Task: estimate the PBEsol on HSE06 geometries result for Cr on Ti's site in anatase TiO2 (space group I41/amd) (charge +2, spin 1, about Cs symmetry, nucleus: Ti with 6 O at 1.86 to 2.02 Å, 3.0 Å from the atom with the most spin, mean of 2 alike) (remark: hardly checked against measurements for such a metal; a lower, rearranged state exists; the ground state is unsure; not a gapped ground state in this method).
Answer: isotropic HFCC of titanium-47 -3.81 MHz and ⁴⁷Ti anisotropic hyperfine coupling b (A∥ = a + 2b) -0.40 MHz